AlBAs₂ (space group P4̄m2, no. 115) (ε_[001] = -1.6%, uniaxial) was studied in PBEsol on HSE06 bands with spin–orbit coupling, where its mean mobility of electrons over crystal directions at 300 K equals 374.2 cm² V⁻¹ s⁻¹, its electron mobility μe in the loading direction at T = 300 K equals 136.3 cm² V⁻¹ s⁻¹, its average electron mobility perpendicular to the stress at 300 K equals 493.2 cm² V⁻¹ s⁻¹, its 300 K hole mobility μp, avg. over crystal directions equals 875.3 cm² V⁻¹ s⁻¹ and its average μh normal to the stress axis at 300 K equals 922.8 cm² V⁻¹ s⁻¹.
TlGeI₃ (space group R3̄, no. 148) was studied in PBEsol, where its enthalpy of formation equals -0.59 eV/atom.
ordered W₀.₂₅Mo₀.₇₅ (space group Cmmm, no. 65) was studied in PBEsol (remark: without LO-TO splitting), where its maximum zone-center phonon frequency (no LO-TO splitting) equals 262 cm^-1.
Within LDA, Zn₂Hg₄S₃Se₃ (space group P3m1, no. 156) is found to have a mean atomic volume of 24.4 Å3/atom.
PbGe2Si2 (space group Imm2) was studied in PBEsol, where its enthalpy of formation equals 0.22 eV/atom.
Within r²SCAN, Nb₅Ta (space group Cmmm, no. 65) is found to have a near-Fermi-level density of states (DOS, window half-width ≈ 0.2 eV) of 1.405 states/eV per atom, an intraband plasma frequency ωp (isotropic average) of 8.243 eV and an orientationally averaged ρλ figure of merit of 4.500 10⁻¹⁶ Ω m².
Within PBEsol, TiAlC2 (space group P-6m2) is found to have a bulk modulus of 182 GPa.
In₂ScYN₄ (space group P4mm, no. 99) (-1% (001) biaxial strain) was studied in vdW-DF3-opt1, where its strain energy per atom equals 2.535 meV atom⁻¹ and its mean in-plane stress (negative in compression) equals -3.049 GPa.
Within BLYP, Bi2Se3 (space group P21/m) (-4.5% biaxial strain in the (100) plane) is found to have a strain energy per atom of 21.58 meV atom⁻¹ and a mean in-plane stress (negative in compression) of -2.152 GPa.
InSc₂N₃ (space group P3̄m1, no. 164) (-1.2% (0001) biaxial strain) was studied in r²SCAN, where its mean atomic volume equals 11.7 Å3/atom.
Co2GaBiO6 (space group R3) was studied in SevenNet-0 (machine-learned potential) (remark: not the ground state), where its stiffness matrix element C44 equals 47.99 GPa, its isotropic Poisson ratio (VRH) equals 0.341, its longitudinal sound velocity vl (polycrystalline) equals 5.205 km s⁻¹, its transverse sound velocity vt of the polycrystalline aggregate equals 2.559 km s⁻¹ and its ΘD (elastic) equals 383.5 K.
InRbSbH (space group P3m1, no. 156) (cell parameters taken from RbGaSbH) was studied in PBEsol, where its lowest zone-centre optic mode frequency (negative when imaginary) equals 78.02 cm^-1.